Within HSE06 hybrid DFT, tantalum at the tungsten position (TaW) in WAl5 in P6_322, no. 182 (1 out of 6) is found to have a near-Fermi-level density of states (DOS, window half-width ≈ 0.4 eV) of 0.137 states/eV per atom.

NbMoSeTe3 in P3m1, no. 156 was studied in BEEF-vdW, where its near-Fermi-level density of states (DOS, window half-width ≈ 0.4 eV) equals 0.572 states/eV per atom.

Pt substituting for Nb in Nb in Im-3m (1 in 32) was studied in DFT (PBEsol), where its near-Fermi-level density of states (DOS, window half-width ≈ 0.4 eV) equals 1.266 states/eV per atom.

Zr substituting for Ti in CrTi2Ge2 in P4/mbm (1 in 12) was studied in HSE06 hybrid DFT, where its near-Fermi-level density of states (DOS, window half-width ≈ 0.4 eV) equals 0.320 states/eV per atom.

Within DFT (PBEsol), Li substituting for Au in La6AuGa in C2/m (1 in 4) is found to have a near-Fermi-level density of states (DOS, window half-width ≈ 0.4 eV) of 1.204 states/eV per atom.

A neutral silver vacancy (VAg) (5-fold site) in Sr2Ag3InGa4 in P-4m2, no. 115 (30-atom simulation cell) was studied in DFT (PBEsol), where its near-Fermi-level density of states (DOS, window half-width ≈ 0.4 eV) equals 0.480 states/eV per atom.

CaPd2PAs in I4mm, no. 107 was studied in r2SCAN meta-GGA, where its near-Fermi-level density of states (DOS, window half-width ≈ 0.4 eV) equals 0.386 states/eV per atom.

Within r2SCAN-L, a neutral palladium antisite on the gold site (PdAu) in PtPd3Au2 in P4/mmm, no. 123 (24-atom simulation cell) is found to have a near-Fermi-level density of states (DOS, window half-width ≈ 0.4 eV) of 1.180 states/eV per atom.

Within HSE06 hybrid DFT, Ga7Al7O12F2 in P-1, no. 2 (near pair) is found to have a near-Fermi-level density of states (DOS, window half-width ≈ 0.4 eV) of 0.083 states/eV per atom.

Within DFT (PBEsol), a neutral Ta-on-Ti antisite in Ti2TaMo2 in R-3m (35-atom cell) is found to have a near-Fermi-level density of states (DOS, window half-width ≈ 0.4 eV) of 1.105 states/eV per atom.

A neutral tungsten vacancy (VW) in W2N in P6_3/mmc, no. 194 (24-atom simulation cell) was studied in r2SCAN+SOC, where its near-Fermi-level density of states (DOS, window half-width ≈ 0.4 eV) equals 0.479 states/eV per atom.

A neutral nickel vacancy (Vac_Ni) (site 4 of 7) in V2Ni13 in P-1, no. 2 (30-atom simulation cell) was studied in DFT (PBEsol), where its near-Fermi-level density of states (DOS, window half-width ≈ 0.4 eV) equals 1.292 states/eV per atom.

Within r2SCAN meta-GGA, a neutral Ir vacancy in Ti3Ir in Immm (36-atom cell) is found to have a near-Fermi-level density of states (DOS, window half-width ≈ 0.4 eV) of 0.993 states/eV per atom.

Gold at the chromium position (AuCr) in A15 Cr3Ge (1 out of 24) was studied in DFT (PBEsol), where its near-Fermi-level density of states (DOS, window half-width ≈ 0.4 eV) equals 0.844 states/eV per atom.

Gallium at the tin position (GaSn) in La3Ir2PtSn3 in P31m, no. 157 (1 out of 9) was studied in r2SCAN+SOC, where its near-Fermi-level density of states (DOS, window half-width ≈ 0.4 eV) equals 0.490 states/eV per atom.

Within r2SCAN+D3(BJ)-ATM, a neutral Zr vacancy (6-fold site) in Zr3Pd4Ge2Si2 in C2/m (33-atom cell) is found to have a near-Fermi-level density of states (DOS, window half-width ≈ 0.4 eV) of 0.340 states/eV per atom.